Simulation summary

halite-structure MgO with 1 Al on the Mg sublattice and 1 N on the O sublattice, 16 formula units per cell (most stable ordering identified (I4mm), optimized at zero stress) was studied in r2SCAN+rVV10 (remark: not checked against measurements), where its average Mg–ligand bond length equals 2.096 Å, its minimum Mg bond distance d$_{min}$ equals 2.068 Å, its effective coordination number (ECoN) of Mg equals 6, its maximum deviation of magnesium from its ideal crystallographic position equals 0.09 Å, its average Al–ligand bond length equals 1.997 Å and its minimum Al bond distance d$_{min}$ equals 1.903 Å.
Within TASK on r2SCAN geometries, Zn2SnO4 (P4122) with W on 6.25% of the Zn sites (1.5×10²¹ cm⁻³) (periodic array of neutral dopants, site beside 6 O, at the undoped r2SCAN lattice, site symmetry 2, no spin-orbit coupling) (remark: not checked against measurements) is found to have a supercell magnetic moment per dopant atom of 3.05 Bohr magnetons, a local magnetization on W of 2.39 Bohr magnetons and a magnetic moment on the ligands of W of 0.01 Bohr magnetons.
Within r2SCAN, vacancy-mediated migration of Al in Au (Fm-3m, No. 225) (replacing gold, with a gold-site vacancy as its partner) (remark: this method missed its lab check on differences between solutes) is found to have an intrinsic diffusion activation energy (equilibrium vacancies) of 0.70 eV and an activation energy of diffusion at a fixed vacancy concentration of 0.27 eV.
the reaction SiH3CH3* → CH3* + SiH3* on Si-terminated MnP-type RhSi(011) (axes b < a < c) precovered with 10.1 F per nm² (supercell area of 1.58 nm²) was studied in harmonic transition-state theory on r2SCAN+rVV10//rev-vdW-DF2 (remark: the same calculation in rev-vdW-DF2 missed its lab check on clean surfaces' barriers; the layer has a lower arrangement that the search missed; the saddle has no imaginary mode on a rigid slab; the surface itself rearranges; counts from the reactant's rearranged layer; the top may be too high, as its layer is in a higher form than the reactant's; may include a further rebuilding of the surface), where its decadic logarithm of the reactive sticking coefficient at 300 °C in the absence of blocking by the layer equals -12.7.
Within transition-state theory with Eckart tunneling on PBE0-D3(BJ)//ωB97X-D3(BJ), the gas-phase oxidative addition Ir(C2H4)(acac) + CH4 → IrH(C2H4)(acac)(CH3) (acac: acetylacetonate) (remark: the same calculation in ωB97M-V missed its lab check on rates; in ωB97M-V at 300 °C it's limited by collisions, so only an upper bound; overstated, as the saddle lies below the reactants; may be far slower at low pressure) is found to have a log10 rate constant (cm3 molecule-1 s-1, 100 °C, high-P limit) of -9.2, a log10 rate constant (cm3 molecule-1 s-1, 200 °C, high-P limit) of -9.2, a log10 rate constant (cm3 molecule-1 s-1, 300 °C, high-P limit) of -9.2 and a log10 rate constant (cm3 molecule-1 s-1, 400 °C, high-P limit) of -9.1.
Within HSE06, Cl on O's site in amorphous In-Ga oxide (In:Ga = 1:2) (at an O site originally bonded to Ga at 1.79 Å, Ga at 1.83 Å) (remark: a learned potential made the glass; not checked against measurements; one site in one model) is found to have a Fermi level, counted upwards from the conduction band minimum, at which the ion takes two electrons and parts into a neutral O vacancy and a distant ion (charge +1) of -0.19 eV.
Within DD-r2SCAN, a B–Al defect pair ($\mathrm{B_{C}}$–$\mathrm{Al_{Si}}$) in 3C-SiC (F-43m, No. 216) (ground-state configuration in each charge state) (remark: not checked against measurements) is found to have an Ω$_{rel}$ for q = -1 with E$_F$ at the valence-band maximum of 8.5 Å³, a trace of the relaxation volume tensor for q = -1, E$_F$ at the CBM of 8.8 Å³, a strain derivative of the defect formation energy, dE_f/dε, for biaxial tension in the (001) plane, q = -1, E$_F$ at the VBM of -168 meV/%, a dE_f/dε for uniaxial stress ∥ [110] (ε > 0 in tension, q = -1, E$_F$ = E$_{VBM}$, min. over orientations) of -118 meV/% and an upper limit over orientations of the formation energy vs. tensile strain slope, uniaxial stress along [110], charge -1, Fermi energy at the valence band edge of -61 meV/%.
Within RPBE on r2SCAN geometries, Sb replacing N ($\mathrm{Sb_{N}}$) in vanadium nitride V$_2$N (P-31m, No. 162) (most favorable crystallographically distinct site) (remark: not checked against measurements) is found to have a solution energy of Sb relative to bulk Sb and N$_2$ of 8.17 eV.
Within ωB97M-V//r2SCAN+rVV10, the reaction Hf* + 4 F* + 3 H2O(g) → Hf vacancy + HfF(OH)3(g) + 3 HF(g) at a top Hf atom (originally bonded to 6 F; already out on the surface, 6.3 Å from its lattice site) on fluorinated monoclinic HfO$_2$(-111) surface at a F coverage of 18.3 nm⁻² (restructured surface, 1.31 nm² supercell) (remark: r2SCAN+rVV10 missed its lab check on which materials etch; the surface has many rebuilt forms, and lower ones may exist; the surface is metastable, as it has a lower form) is found to have a ΔE$_{rxn}$ per atom removed (overall reaction) of 4.10 eV.
Within RPBE on r2SCAN geometries, vacancy-mediated migration of Sn in molybdenum phosphide MoP (P-6m2, No. 187) (replacing phosphorus, with a phosphorus-site vacancy as its partner) (remark: the same calculation in r2SCAN missed its lab check) is found to have an activation energy of diffusion at a fixed vacancy concentration of 1.98 eV.
The ligand transfer F* + AlCl(CH3)2 → CH3* + AlFCl(CH3), which hands CH3 to a top Ga atom (originally bonded to 3 F and 2 O; already with 2 CH3 in place of as many F; already 2.8 Å from its original site) on fluorinated β-Ga2O3(010), with 11.6 F per nm² (1.37 nm² cell) was studied in rev-vdW-DF2//r2SCAN+rVV10 (remark: not checked against measurements; the surface is metastable, as it has a lower form), where its adsorption energy before reaction (negative if bound) equals -1.56 eV.
a short-circuited capacitor of tetragonal P4mm PbZr$_{0.5}$Ti$_{0.5}$O$_3$(001) with Co-terminated CoAl(001) electrodes (16 cation planes thick, ending in (Zr,Ti)O2 below and PbO above, ordered alloy, CsCl-type CoAl strained to fit the film, abrupt single-domain model, at the top electrode) was studied in spin-polarized r2SCAN+rVV10 on geometries relaxed without spin (remark: the same calculation in r2SCAN+rVV10 missed its lab check; sensitive to spin; a band edge is near the Fermi level in r2SCAN+rVV10, so carriers may spill into the film; includes any change in the interface's bonding), where its Δφ$_{Bn}$ on switching P from pointing toward the electrode to pointing away from it equals 0.54 eV.
Within PBEsol on rescaled r2SCAN geometries, a pair of substitutional copper (replacing ruthenium) and interstitial hydrogen atoms in Ru (P6$_3$/mmc, No. 194) (separated by 3.56 Å, 2 host atoms adjacent to both, 6 Ru around H, 96-site supercell) (remark: not checked against measurements) is found to have an E$_{bind}$ (> 0 attractive, < 0 repulsive) of -0.005 eV.
Within r2SCAN on HSE06 geometries, B on Mg's site next to Ti on Mg's site in MgO (Fm-3m) (charge +2, spin 1/2, about C1 symmetry, nucleus: O with 1 Ti at 2.09 Å and 5 Mg at 2.11 to 2.12 Å, 2.09 Å from the atom with the most spin) (remark: in a test radical the isotropic part was over 25% off the all-electron value) is found to have an isotropic hyperfine interaction with the oxygen-17 nucleus of -2.63 MHz and an A$_{dip}$(¹⁷O) (A∥ = A$_{iso}$ + 2A_dip) of -4.10 MHz.
NH$_2$(ads) → NH(ads) + H(ads) on Mo(321) with a preadsorbed NH density of 14.4 nm⁻² (supercell area of 1.11 nm²) was studied in rev-vdW-DF2 (remark: this method missed its lab check on clean surfaces' barriers; the barrier may be too high, as the path starts above the reactants' lowest state; the layer rearranges into a higher form than its reference, and a lower one may exist; the search may have missed a lower arrangement of the layer), where its activation energy from the adsorbed reactant equals 1.71 eV, its reverse reaction barrier with respect to separately adsorbed products equals 1.61 eV and its difference in gas-referenced transition-state energy between the covered and clean surfaces (covered − clean) equals 1.09 eV.
Within DD-PBE0 on HSE06 geometries, S replacing O ($\mathrm{S_{O}}$) in monoclinic ZrO$_2$ (P2$_1$/c, No. 14) (charge -1, spin 1/2, on the O site with 3 Zr at a mean 2.09 Å, about C1 symmetry, nucleus: Zr with 7 O at 2.07 to 2.28 Å, 3.17 Å from the atom with the most spin) is found to have an integrated spin magnetization in the atom's Voronoi volume of 0.169 electrons.
Within r2SCAN+rVV10//rev-vdW-DF2, Al(CH$_3$)$_2$Cl_ad → Al(CH$_3$)Cl_ad + CH$_3$_ad on Cl-precovered Al$_3$Ta(110) (Al-term., 8.6 Cl_ad/nm²) (supercell area of 1.4 nm²) (remark: the same calculation in rev-vdW-DF2 missed its lab check on clean surfaces' barriers; the surface itself rearranges; an adsorbed state may be short-lived; the layer has a lower arrangement that the search missed; may include a further rebuilding of the surface; no saddle, and the path may rise further; the reactant is unbound in this method, so this means little) is found to have a ΔE$_{max}$ of the proposed path vs. adsorbed reactant of 0.09 eV.
Within transition-state theory on RPBE//r2SCAN+rVV10, the etch step (*N)2SiF2 + COF2(g) → (*N)SiF3 + *N(COF) (COF2 breaking the Si-N back bond; once the site has reacted with 1 HF; the site also has a dative bond to *NH2) on β-Si3N4(0001) with 6.0 F and 6.0 NH per nm² (1.50 nm² cell) (remark: r2SCAN+rVV10 missed its lab check on barriers) is found to have a log10 of the reaction rate per free site in s⁻¹ from the gas phase at 1 Torr and 25 °C of -37.0, a log10 of the reaction rate per free site in s⁻¹ from the gas phase at 1 Torr and 250 °C of -21.2 and a log10 of the reaction rate per free site in s⁻¹ from the gas phase at 1 Torr and 600 °C of -12.6.
The removal of one surface atom as NH3(g) on AlN(0001), with OH on three in four of the top Al atoms and H2O on the rest, after adsorbing 6.0 HF per nm² (1.00 nm² cell) was studied in RPBE//r2SCAN+rVV10 (remark: not checked against measurements; a rebuilt layer, which a real surface needn't reach; an upper bound; the polar slab has an unscreened field; the starting surface has a lower form), where its lowest removal energy found among the sites, with any ligands supplied by the surface equals 0.08 eV.
A Zn atom (bonded to 4 O; 3.79 Å from the defect) at interstitial H (charge -1; as a hydroxyl; nearest metals In at 2.4 Å, Zn at 2.5 Å, Zn at 2.5 Å, In at 2.6 Å and Zn at 3.4 Å) in amorphous In-Zn mixed oxide with a molar In-to-Zn ratio of 1:2 was studied in r2SCAN (remark: such values missed their lab check; a learned potential made the glass; it may ionize in a larger cell; metals trap two of the electrons, and in HSE06 such forms are almost never as stable as charge +1), where its nuclear quadrupole coupling constant C_Q of ⁶⁷Zn equals 17.9 MHz and its EFG asymmetry parameter η equals 0.78.
the aqueous conversion of [In(CN)(H2O)5]²⁺ (octahedral, singlet, ligand bound by 1 C) to [In(CN)(H2O)6]²⁺ (pentagonal bipyramidal, singlet, ligand bound by 1 C) (balanced by liquid water; ligand, in any protonation state: cyanide) was studied in ωB97M-V/SMD//B3LYP-D4 with 12 explicit outer waters and a learned potential's vibrations (remark: not checked against measurements; unsure by about 10 kJ/mol), where its standard Gibbs free energy change at 25 °C equals 18.0 kJ/mol.
The recoil ejection of HCl from the surface of hydroxylated monoclinic HfO2(001), with 7.6 bridging OH per nm², then modified (added HCl: 7.6 per nm²) (E$_{recoil}$ = 0.3624 eV applied to HCl as a whole along the outward surface normal, no covalent bond to the surface, Cl outermost, 1.06 nm² surface cell, 0 K, one trajectory) was studied in r2SCAN molecular dynamics, where its largest slab-atom displacement at the moment the ejected HCl comes clear equals 0.18 Å.
A surface O atom (bonded to Si, and to Hf of the adsorbate; 0.7 Å below the adsorbate-free surface's top heavy atom) beside reacted Hf(OiPr)4 (split into C9H21HfO3 (on O) and C3H7O (on Si)) on amorphous SiO2 with 4.1 OH per nm² (coverage 0.34 per nm²) was studied in r2SCAN+rVV10 (remark: one small patch, and a learned potential made the glass; the surface is metastable, as it has a lower form; other products may be lower), where its interatomic distance between bonded O and Si atoms equals 1.58 Å and its r(O_surf–Hf_ads) equals 2.02 Å.
Within r2SCAN, an N vacancy near the interface of SiO2 on the polar faces of Al0.25Ga0.75N (5.8 Å into the Al0.25Ga0.75N from interface 2, the N face, (000-1), of Al0.25Ga0.75N against SiO2, at a site bonded to 2 Al + 2 Ga) (remark: one site in one model; includes a wider rearrangement of the stack; the same calculation in HSE06 missed its lab check) is found to have a (+1/0) charge transition level above the VBM of Al$_{0.25}$Ga$_{0.75}$N of 2.70 eV.